According to DFT-r2SCAN, LaCuZnAs2 [P3m1] has an electron DOS mass mde of 1.0 m_0, an effective DOS Nc (T = 300 K) of 2.6e+19 cm⁻³, an energy separation between the two lowest conduction bands of 1.31 eV, a hole effective mass mp* of 0.32 m_0, a hole density-of-states effective mass of 0.67 m_0 and an effective DOS Nv (T = 300 K) of 1.4e+19 cm⁻³. At the r2SCAN+rVV10 level, TlAuSe [Pmma, No. 51] shows an electron DOS mass mde of 0.24 m_0, an effective DOS Nc (T = 300 K) of 3e+18 cm⁻³, an energy separation between the two lowest conduction bands of 0.14 eV, a hole effective mass mp* of 0.49 m_0, a hole density-of-states effective mass of 2.0 m_0 and an effective DOS Nv (T = 300 K) of 7.3e+19 cm⁻³.